DFT results

arsenic–iodine neutral-atom pair in isolation, lowest state found, referenced to the free atoms by scalar-relativistic LDA (remark: not checked against measurements) => interatomic potential at 0.7 Å 848.3 eV, interatomic potential at 0.8 Å 515.1 eV, interatomic potential at 0.9 Å 316.2 eV, interatomic potential at 1 Å 199.9 eV, interatomic potential at 1.1 Å 130.3 eV, interatomic potential at 1.2 Å 86.57 eV
an isolated pair of neutral He and Be atoms, lowest electronic state found, relative to the separate atoms by scalar-relativistic LDA (remark: not checked against measurements) => interatomic potential at 0.05 Å 1803.3 eV, interatomic potential at 0.07 Å 1174.8 eV, interatomic potential at 0.1 Å 724.9 eV, interatomic potential at 0.125 Å 528.0 eV, interatomic potential at 0.15 Å 403.6 eV, interatomic potential at 0.2 Å 259.6 eV
boron–strontium neutral-atom pair in isolation, lowest state found, referenced to the free atoms by scalar-relativistic ωB97M-V (remark: not checked against measurements) => interatomic potential at 0.125 Å 8974.7 eV, interatomic potential at 0.15 Å 6477.0 eV, interatomic potential at 0.2 Å 3746.9 eV, interatomic potential at 0.25 Å 2419.5 eV, interatomic potential at 0.3 Å 1665.8 eV, interatomic potential at 0.35 Å 1164.6 eV
germanium–zirconium neutral-atom pair in isolation, lowest state found, referenced to the free atoms by scalar-relativistic Hartree-Fock (remark: not checked against measurements) => interatomic potential at 2.2 Å 0.158 eV